Calculated properties

KSnAsS<sub>5</sub> in Pbam | r²SCAN+rVV10 | m<sub>h</sub>* (∥ c): 1.1 m_e | hole effective mass along a: 8.6 m_e | hole effective mass along [010]: 9.1 m_e
Ba2Cu2Cd2S5 in C2/m | r2SCAN | hole eff. mass (6° from ab-plane normal): 0.53 m_e | hole effective mass along [010]: 1.1 m_e | effective hole mass along a direction 6° from the a axis: 5.2 m_e
ordered Mg<sub>0.5</sub>Cd<sub>0.5</sub>Te<sub>0.75</sub>Se<sub>0.25</sub> in C2 | r²SCAN+rVV10 | hole eff. mass (20° from ab-plane normal): 0.44 m_e | hole effective mass along [010]: 0.84 m_e | effective hole mass along a direction 20° from the a axis: 2.0 m_e
Tl<sub>3</sub>Nd<sub>2</sub>HoS<sub>6</sub> in C2/m | r²SCAN+rVV10 | hole effective mass m<sub>h</sub>* normal to the (001) plane: 0.22 m_e | hole effective mass along a: 0.53 m_e | hole effective mass along [010]: 0.53 m_e
CsAsS<sub>2</sub> in C2/c | r²SCAN+rVV10 | hole effective mass at 2° from the c axis: 1.8 m_e | hole effective mass at 2° from the a* axis: 11 m_e | hole effective mass along [010]: 29 m_e
TlFe2AuCl8 in P-1 | r²SCAN+U+rVV10 | hole effective mass at 3° from the normal to the ac plane: 5.6 m_e | effective hole mass along a direction 23° from the a axis: 14 m_e | m<sub>h</sub>* at 13° from [10−1]: 21 m_e
NiP2TeO9 in Pnma | r²SCAN+U | hole effective mass along [010]: 8.0 m_e | m<sub>h</sub>* (∥ c): 34 m_e
bismuthinite (Bi<sub>2</sub>S<sub>3</sub>) in Pnma | r²SCAN+rVV10 | hole effective mass along [010]: 1.1 m_e | m<sub>h</sub>* (∥ c): 1.5 m_e | hole effective mass along a: 1.9 m_e
Tl<sub>2</sub>ZnSiSe<sub>4</sub> in I-42m | r²SCAN+rVV10 | hole effective mass m<sub>h</sub>* in the (001) plane: 0.46 m_e | m<sub>h</sub>* (∥ c): 2.9 m_e
PbMoCl<sub>6</sub> in C2/c | r²SCAN+U+rVV10 | hole effective mass at 3° from the a* axis: 2.6 m_e | hole effective mass along [010]: 4.2 m_e | hole effective mass at 3° from the c axis: 21 m_e
Ba<sub>4</sub>Y<sub>2</sub>Cu<sub>6</sub>O<sub>13</sub> in Fmmm | r2SCAN | hole effective mass along a: 0.44 m_e | hole effective mass along [010]: 0.44 m_e | m<sub>h</sub>* (∥ c): 42 m_e
Rb3K5Br8 in R-3m | r²SCAN+rVV10 | hole effective mass m<sub>h</sub>* in the (001) plane: 3.1 m_e | m<sub>h</sub>* (∥ c): 3.1 m_e
CaYMo<sub>2</sub>O<sub>6</sub> in Pm | r²SCAN+U | m<sub>h</sub>* at 2° from [10−1]: 3.0 m_e | hole effective mass along [010]: 5.9 m_e | m<sub>h</sub>* at 5° from [101]: 9.8 m_e
BP in R-3m | r2SCAN | hole effective mass m<sub>h</sub>* in the (001) plane: 0.93 m_e | m<sub>h</sub>* (∥ c): 0.12 m_e
C<sub>6</sub>H<sub>14</sub>N<sub>8</sub>O<sub>10</sub>S in C2/c | r²SCAN+rVV10 | hole effective mass along [010]: 2.1 m_e | hole effective mass along a: 5.8 m_e
C<sub>12</sub>H<sub>11</sub>N<sub>3</sub>O<sub>3</sub> in P-1 | r²SCAN+rVV10 | m<sub>h</sub>* at 12° from [011]: 6.2 m_e | m<sub>h</sub>* at 11° from [1−11]: 11 m_e | m<sub>h</sub>* at 18° from [110]: 24 m_e
RbPbNbS<sub>4</sub> in P2<sub>1</sub>/m | r²SCAN+rVV10 | hole effective mass at 3° from the a* axis: 0.95 m_e | hole effective mass along [010]: 1.0 m_e | hole effective mass at 3° from the c axis: 2.3 m_e
RbPtPaS<sub>3</sub> in Cmcm | r²SCAN+rVV10 | hole effective mass along a: 0.59 m_e | m<sub>h</sub>* (∥ c): 3.8 m_e | hole effective mass along [010]: 33 m_e
ordered Ge<sub>0.25</sub>Si<sub>0.75</sub> in P-4m2 | r2SCAN | hole effective mass m<sub>h</sub>* in the (001) plane: 0.29 m_e | m<sub>h</sub>* (∥ c): 0.30 m_e
Ba2LaF7 in Cm | r2SCAN | m<sub>h</sub>* (∥ c): 2.3 m_e
LiGaOS in Pmc2<sub>1</sub> | r2SCAN | m<sub>h</sub>* (∥ c): 0.93 m_e | hole effective mass along a: 1.4 m_e | hole effective mass along [010]: 2.3 m_e
UFeH<sub>6</sub> in C2/m | r2SCAN | hole effective mass along [010]: 4.1 m_e | m<sub>h</sub>* at 2° from [101]: 4.7 m_e | m<sub>h</sub>* at 4° from [10−1]: 49 m_e
C12H15NO2 in P21 | r²SCAN+rVV10 | hole effective mass along [010]: 6.5 m_e | effective mass of holes normal to the (100) plane: 22 m_e | m<sub>h</sub>* (∥ c): 50 m_e
K3MoF7 in Cm | r²SCAN+U | hole eff. mass (4° from ab-plane normal): 46 m_e | hole effective mass along [010]: 49 m_e
YAg<sub>2</sub>Cl<sub>5</sub> in C2/c | r²SCAN+rVV10 | m<sub>h</sub>* at 8° from [101]: 2.2 m_e | m<sub>h</sub>* at 8° from [10−1]: 4.4 m_e | hole effective mass along [010]: 5.1 m_e
C<sub>6</sub>H<sub>6</sub>BIO<sub>2</sub> in P-1 | r²SCAN+rVV10 | effective hole mass along a direction 10° from the a axis: 2.2 m_e | hole effective mass at 11° from the normal to the ac plane: 12 m_e
Cs<sub>3</sub>TlMn<sub>2</sub>Cl<sub>8</sub> in P-3m1 | r²SCAN+U+rVV10 | hole effective mass m<sub>h</sub>* in the (001) plane: 6.6 m_e | m<sub>h</sub>* (∥ c): 15 m_e
Tl2YGaCl6 in R-3 | r²SCAN+rVV10 | hole effective mass m<sub>h</sub>* in the (001) plane: 1.4 m_e | m<sub>h</sub>* (∥ c): 2.8 m_e
CuCo<sub>2</sub>Cl<sub>6</sub> in C2/c | r²SCAN+U+rVV10 | m<sub>h</sub>* (∥ c): 3.1 m_e | effective mass of holes normal to the (100) plane: 10 m_e | hole effective mass along [010]: 14 m_e
Y<sub>3</sub>MnS<sub>6</sub> in Cmc2<sub>1</sub> | r2SCAN | hole effective mass along [010]: 4.3 m_e | m<sub>h</sub>* (∥ c): 12 m_e | hole effective mass along a: 41 m_e
KNaMgH<sub>4</sub> in Cmcm | r2SCAN | hole effective mass along a: 1.3 m_e | m<sub>h</sub>* (∥ c): 1.4 m_e | hole effective mass along [010]: 1.8 m_e
TlPb2Cl5 in P21/c | r²SCAN+rVV10 | m<sub>h</sub>* at 7° from [101]: 1.4 m_e | m<sub>h</sub>* at 11° from [10−1]: 1.6 m_e | hole effective mass along [010]: 2.2 m_e